DFT results

InTe8Zr4 (R-3m), neutral Te self-interstitial (Te_{i}), 26-atom supercell, referenced to the pure elements by PBEsol → E_form 1.15 eV
InN6Sc3Y2 (Pmm2), neutral Y vacancy (V_{Y}) (site 1 of 2), 24-atom supercell, referenced to the pure elements by SevenNet-l3i5 (machine-learned potential) → E_form 8.06 eV
Mo5NbTi2 (I4/mmm), neutral Nb-on-Mo antisite defect (Nb_{Mo}) (next to 8 Mo), 32-atom supercell, referenced to the pure elements by AM05 (remark: doubtful: it includes the strain energy of another functional's geometry) → E_form 0.00 eV
NbRh3Ti2 (P4/mmm), neutral Rh-on-Ti antisite defect (Rh_{Ti}), 24-atom supercell, referenced to the pure elements by HSE06 (remark: doubtful: it includes the strain energy of another functional's geometry) → E_form 0.89 eV
Ag2Al2La (P4/nmm), neutral Ag vacancy (V_{Ag}) (5-fold site), 40-atom supercell, referenced to the pure elements by MACE-MPA-0 (machine-learned potential) → E_form 0.92 eV
Sc5Ge2Te2 (Cmce), neutral Sc vacancy (14-fold site), 36-atom cell, from the pure elements by PET-OMat-S (machine-learned potential) → E_form 1.33 eV
Au2BaIn (R-3m), neutral Au vacancy (V_{Au}), 32-atom supercell, referenced to the pure elements by HSE06 (remark: doubtful: it includes the strain energy of another functional's geometry) → E_form 0.76 eV
AsSc2Se (P4/mmm), neutral Se-on-Sc antisite defect (Se_{Sc}) (next to 4 As and 2 Se), 32-atom supercell, referenced to the pure elements by LDA (remark: doubtful: it includes the strain energy of another functional's geometry) → E_form 5.13 eV
Hf2Ni4Sb4Zr (I-42m), neutral Sb self-interstitial (Sb_{i}), 33-atom supercell, referenced to the pure elements by r²SCAN+rVV10 (remark: doubtful: it includes the strain energy of another functional's geometry) → E_form 2.00 eV
Mg6VFeO8 (P4/mmm), neutral Mg vacancy (site 1 of 3), 32-atom cell, from the pure elements by PBEsol → E_form 2.09 eV
AsBBa2Pd6 (C2/m), neutral Pd vacancy (V_{Pd}), 30-atom supercell, referenced to the pure elements by r²SCAN+SOC (remark: doubtful: it includes the strain energy of another functional's geometry) → E_form 0.86 eV
Li2MnTeO6 (C2), neutral Li vacancy (6-fold site), 30-atom cell, from the pure elements by HSE06 (remark: doubtful: it includes the strain energy of another functional's geometry) → E_form 5.16 eV
CsMg2NaSb2 (P4mm), neutral Na vacancy (V_{Na}), 24-atom supercell, referenced to the pure elements by PET-MAD-S 1.6 (machine-learned potential) → E_form 1.20 eV
Sc4Se3Si (I4/mmm), neutral Se vacancy (V_{Se}) (site 2 of 2), 32-atom supercell, referenced to the pure elements by HSE06 (remark: doubtful: it includes the strain energy of another functional's geometry) → E_form 4.25 eV
In3La3Pt2Rh (P31m), neutral In self-interstitial (In_{i}), 27-atom supercell, referenced to the pure elements by PBEsol (remark: doubtful: a label or description may not fit the structure that was computed) → E_form 2.44 eV
CrN6Ti4V (C2/m), neutral N self-interstitial (N_{i}), 24-atom supercell, referenced to the pure elements by r²SCAN (remark: doubtful: the cells may be in different spin or electronic states, so their differences needn't come from the stated change) → E_form 3.87 eV
Ga8SSe4Te3 (Pm), neutral S-on-Te antisite defect (S_{Te}) (site 2 of 3), 32-atom supercell, referenced to the pure elements by HSE06+D3(BJ) (remark: doubtful: it includes the strain energy of another functional's geometry) → E_form -0.71 eV
Hf2S3Se5Sn2 (P3m1), neutral Sn-on-Hf antisite defect (Sn_{Hf}) (site 1 of 2), 36-atom supercell, referenced to the pure elements by rSCAN (remark: doubtful: it includes the strain energy of another functional's geometry) → E_form 4.17 eV
Hf2SSe5Ta, neutral Hf vacancy (V_{Hf}) (next to 2 S and 4 Se) in a sheet, 27-atom supercell, referenced to the pure elements by BEEF-vdW (remark: doubtful: it includes the strain energy of another functional's geometry) → E_form 4.76 eV
LaPdHg (P31m), neutral Hg-on-Pd antisite (next to 6 Hg and 3 La), 27-atom cell, from the pure elements by r²SCAN → E_form 0.69 eV
MgRhY2 (P4/mmm), neutral Rh vacancy (V_{Rh}), 32-atom supercell, referenced to the pure elements by optB88-vdW (remark: doubtful: it includes the strain energy of another functional's geometry) → E_form 1.80 eV
InMgSc2 (Pmmm), neutral In vacancy (V_{In}), 32-atom supercell, referenced to the pure elements by HSE06 (remark: doubtful: it includes the strain energy of another functional's geometry) → E_form 2.74 eV
CdCl6Na2Sn (R3), neutral Na vacancy (V_{Na}) (site 2 of 2), 40-atom supercell, referenced to the pure elements by HSE06 (remark: doubtful: it includes the strain energy of another functional's geometry) → E_form 4.17 eV
W3CoB3 (Cmcm), neutral B vacancy (9-fold site), 42-atom cell, from the pure elements by r²SCAN → E_form 1.45 eV
NbPd4Pt (Cmmm), neutral Pt-on-Nb antisite defect (Pt_{Nb}), 36-atom supercell, referenced to the pure elements by HSE06 (remark: doubtful: it includes the strain energy of another functional's geometry) → E_form 1.87 eV
Al2Ga2In3P7 (R3m), neutral P vacancy (V_{P}) (site 5 of 7), 42-atom supercell, referenced to the pure elements by MACE-MPA-0 (machine-learned potential) (remark: doubtful) → E_form 2.43 eV
Rh5W (P-62m), neutral Rh-on-W antisite defect (Rh_{W}), Rh-rich limit, 36-atom supercell by optB86b-vdW (remark: doubtful: it includes the strain energy of another functional's geometry) → E_form 0.06 eV
PbS2Sn (C2/m), neutral S vacancy (V_{S}) (site 3 of 4), 48-atom supercell, referenced to the pure elements by HSE06 (remark: doubtful: it includes the strain energy of another functional's geometry) → E_form 1.53 eV
Zr5Sb3 (P63/mcm), neutral Zr vacancy (5-fold site), 32-atom cell, Zr-rich by r²SCAN → E_form 1.04 eV
Au2Cu3 (R-3m), neutral Au vacancy (V_{Au}), Cu-rich limit, 35-atom supercell by r²SCAN+SOC (remark: doubtful: it includes the strain energy of another functional's geometry) → E_form 1.41 eV
CdTe4Zn3 (P-4m2), neutral Cd vacancy (V_{Cd}), 32-atom supercell, referenced to the pure elements by optB88-vdW (remark: doubtful: it includes the strain energy of another functional's geometry) → E_form 1.73 eV
Ba4C2CuNaO10 (I-42m), neutral Ba self-interstitial (Ba_{i}), 36-atom supercell, referenced to the pure elements by r²SCAN → E_form 2.51 eV